First-principles data

- H/Si(001)-(2×1), band of the Ge-H stretch of GeH2 bonded to two Si (the lower in wavenumber of 2 such; one mode per cell) at the reacting site before the step H* + H* → H2(g) (with both atoms from the first of two neighbouring top atoms that aren't dimerised (SiH-H and GeH-H); each site atom also has an outer H), 2.4 nm² cell: rev-vdW-DF2 (remark: not checked against measurements) surface-normal component of the infrared intensity per cell 8.5 km/mol
- beta-Si3N4, defect pair of a carbon atom occupying a silicon lattice site and an oxygen atom occupying a nitrogen lattice site (C_{Si}–O_{N}), charge 0, spin 1/2, on the N site with 3 Si at a mean 1.73 Å, about Cs symmetry, nucleus: N with 1 C at 1.44 Å and 2 Si at 1.77 Å, 1.44 Å from the atom with the most spin: r²SCAN on HSE06 geometries net unpaired spin inside the atomic Voronoi polyhedron 0.066 electrons